{"formula": "(110) Nb₅Mo₄Al surface", "sg": "P4/mmm", "case": "slab thickness = 9.1 Å", "xc": "HSE03", "theoretical band gap [eV]": 0.0}
{"formula": "Sc3RhGaAl2Sn2", "sg": "Amm2", "case": "(010) surface, 17.9 Å film", "xc": "r2SCAN", "theoretical band gap [eV]": 0.0}
{"formula": "(001) IrBiO₄ surface", "sg": "P2₁/c", "case": "slab thickness = 3.7 Å", "xc": "vdW-DF-cx", "theoretical band gap [eV]": 0.6}
{"formula": "(100) SrLaCo surface", "sg": "Cmcm", "case": "slab thickness = 3.9 Å", "xc": "PBEsol", "theoretical band gap [eV]": 0.0}